Calculated properties

According to transition-state theory on HSE06-D3(BJ)//r²SCAN+rVV10, the reaction O-H* + MoO2Cl2 → O-MoO2Cl* + HCl at a full inhibitor layer of pinacolborane (bound by HBpin + H* → BC6H12O2* + H2; 2.8 per nm²), less one molecule per cell, on amorphous SiO2 with 4.1 OH per nm² (1.45 nm² cell, gas at 10 Pa) (remark: not checked against measurements; one patch of a glass that a learned potential made; the slab has a lower form; with estimated vibrations) has a Arrhenius activation energy of the reaction from the adsorbed state (400 °C) of 0.68 eV, a log10 of the rate constant of the reaction from the adsorbed state in s⁻¹ (400 °C) of 6.7, a log10 of the reverse rate constant in s⁻¹ (400 °C) of 10.5, a Arrhenius activation energy of desorption of the gaseous product (400 °C) of 0.38 eV, a log10 of the rate constant of desorption of the gaseous product in s⁻¹ (400 °C) of 12.8 and a log10 of the reaction probability per collision (400 °C) of -5.1.